Calculated properties

We ran DFT-HSE06 on triclinic NiCd₂₁Se₂₂ (P1̄) and found that its density is 6.68 g/cm³ and its energy above competing phases is 163 meV/atom. When tetragonal Ir₄LaCsSi₄ (P4/mmm) is calculated with DFT-r2SCAN, the density is 9.08 g/cm³, the energy above competing phases is 46 meV/atom, the cohesive energy is 5.99 eV/atom and the states at Fermi level is 0.39 per eV per atom. When triclinic AlCsAs₂Se₄S (P1) is calculated with DFT-r2SCAN, the density is 3.92 g/cm³ and the cohesive energy is 3.26 eV/atom. When orthorhombic GaMo₄Ta (Cmmm) is calculated with DFT-r2SCAN, the density is 11.08 g/cm³, the energy above competing phases is 136 meV/atom, the cohesive energy is 5.62 eV/atom and the states at Fermi level is 1.01 per eV per atom. When trigonal CaGe₂S₂ (P3̄m1) is calculated with DFT-r2SCAN, the density is 3.40 g/cm³, the energy above competing phases is 34 meV/atom and the cohesive energy is 4.24 eV/atom. When tetragonal SnPt₄ (P4/m) is calculated with DFT-r2SCAN, the density is 18.55 g/cm³, the energy above competing phases is 33 meV/atom, the cohesive energy is 5.48 eV/atom and the states at Fermi level is 0.88 per eV per atom. When rhombohedral Ba₈Ta₁₆PoO₈₇P₁₆ (R3) is calculated with DFT-r2SCAN, the density is 5.53 g/cm³, the energy above competing phases is 19 meV/atom and the cohesive energy is 6.41 eV/atom. We ran DFT-r2SCAN on rhombohedral SnHfN₂ (R3̄m) and found that its density is 9.64 g/cm³, its energy above competing phases is 411 meV/atom and its cohesive energy is 5.48 eV/atom. We ran DFT-r2SCAN on tetragonal Re₂Ta₂Cu₂O₁₁Te₂ (I4/mmm) and found that its density is 6.86 g/cm³, its cohesive energy is 5.65 eV/atom and its states at Fermi level is 0.247 per eV per atom. We ran DFT-r2SCAN on sillenite-type TiBi₁₂O₂₀ and found that its density is 8.96 g/cm³, its energy above competing phases is -8 meV/atom and its cohesive energy is 4.18 eV/atom. Experiment gives it a density of 9.1 g/cm³ (sillenite, single crystal, pycnometry). We ran DFT-r2SCAN on In2(CN2)3 (P-31c) and found that its density is 4.59 g/cm³ and its cohesive energy is 4.75 eV/atom. When triclinic CaGe₂O₅ is calculated with DFT-r2SCAN, the density is 4.85 g/cm³, the energy above competing phases is -11 meV/atom and the cohesive energy is 5.29 eV/atom. When CaGe2O5 (phase not stated) is measured, the density is 4.86 g/cm³. When rhombohedral W₇TiSi₁₃N₂₈ (R3) is calculated with DFT-r2SCAN, the density is 6.63 g/cm³, the energy above competing phases is 45 meV/atom and the cohesive energy is 6.29 eV/atom. We ran DFT-r2SCAN on tetragonal Al₄BaNa₂Si₄ (I4/mmm) and found that its density is 2.80 g/cm³, its energy above competing phases is 6 meV/atom, its cohesive energy is 3.63 eV/atom and its states at Fermi level is 0.17 per eV per atom. When trigonal Hf₄BiPbN₃ (P3m1) is calculated with DFT-r2SCAN, the density is 12.67 g/cm³, the energy above competing phases is 68 meV/atom, the cohesive energy is 6.26 eV/atom and the states at Fermi level is 0.30 per eV per atom. When orthorhombic CrSiTeO₈ (C222₁) is calculated with r2SCAN+rVV10, the density is 3.36 g/cm³, the energy above competing phases is 55 meV/atom and the cohesive energy is 4.85 eV/atom. We ran r2SCAN+rVV10 on triclinic Hf₅Sc₂O₁₃ (P1̄) and found that its density is 8.82 g/cm³, its energy above competing phases is 41 meV/atom and its cohesive energy is 7.78 eV/atom. We ran DFT-r2SCAN on ScHf2ZrN5 (Cmcm) and found that its density is 8.74 g/cm³, its energy above competing phases is 8 meV/atom and its cohesive energy is 7.08 eV/atom. We ran DFT-r2SCAN on L12 Al₃Lu and found that its density is 5.91 g/cm³, its energy above competing phases is -42 meV/atom, its cohesive energy is 4.23 eV/atom and its states at Fermi level is 0.28 per eV per atom. When YAg2Ga (Pmma) is calculated with DFT-r2SCAN, the density is 7.33 g/cm³, the energy above competing phases is 187 meV/atom, the cohesive energy is 3.42 eV/atom and the states at Fermi level is 0.46 per eV per atom. When monoclinic AlZn₂Ru₁₅ (C2/m) is calculated with DFT-r2SCAN, the density is 11.36 g/cm³, the energy above competing phases is 81 meV/atom, the cohesive energy is 5.63 eV/atom and the states at Fermi level is 0.69 per eV per atom. When Sr2Zr10Bi2N5 (I-4m2) is calculated with DFT-r2SCAN, the density is 6.94 g/cm³, the energy above competing phases is 45 meV/atom, the cohesive energy is 5.96 eV/atom and the states at Fermi level is 0.46 per eV per atom. We ran DFT-r2SCAN on V11S21 (R-3) and found that its density is 3.49 g/cm³, its cohesive energy is 4.60 eV/atom and its states at Fermi level is 0.141 per eV per atom. When CuCo2O3(OH) (Pmn21) is calculated with r2SCAN+U, the density is 5.82 g/cm³ and the energy above competing phases is 19 meV/atom. We ran DFT-r2SCAN on trigonal Zr₂₉Si₈C₈N₃₀ (P3̄m1) and found that its density is 6.40 g/cm³, its energy above competing phases is 33 meV/atom, its cohesive energy is 7.00 eV/atom and its states at Fermi level is 0.08 per eV per atom. When orthorhombic TiGeO₄ (Pmn2₁) is calculated with DFT-r2SCAN, the density is 5.18 g/cm³ and the cohesive energy is 5.88 eV/atom. When tetragonal Mg₂GeSe₄ (I4̄) is calculated with r2SCAN+rVV10, the density is 4.02 g/cm³, the energy above competing phases is 68 meV/atom and the cohesive energy is 3.57 eV/atom. When CaNiGe3 (I4mm) is calculated with DFT-r2SCAN, the density is 5.83 g/cm³, the energy above competing phases is 15 meV/atom, the cohesive energy is 4.12 eV/atom and the states at Fermi level is 0.31 per eV per atom. When monoclinic Ni₈Co₂Ge (C2/m) is calculated with DFT-r2SCAN, the density is 9.25 g/cm³, the energy above competing phases is 38 meV/atom, the cohesive energy is 4.65 eV/atom and the states at Fermi level is 0.93 per eV per atom. We ran r2SCAN+rVV10 on orthorhombic FeTaP (Pnma) and found that its density is 12.00 g/cm³, its energy above competing phases is -68 meV/atom, its cohesive energy is 6.37 eV/atom and its states at Fermi level is 0.23 per eV per atom. When tetragonal NbCrO (P4/nmm) is calculated with DFT-r2SCAN, the density is 7.57 g/cm³, the energy above competing phases is 352 meV/atom, the cohesive energy is 5.38 eV/atom and the states at Fermi level is 0.51 per eV per atom. When tetragonal La₂S₃ (I4̄2d) is calculated with r2SCAN+rVV10, the density is 4.98 g/cm³, the energy above competing phases is 18 meV/atom and the cohesive energy is 6.06 eV/atom. Experiment gives La2S3 (phase not stated) a density of 4.911 g/cm³ and a cohesive energy of 6.04 eV per atom (heats of formation).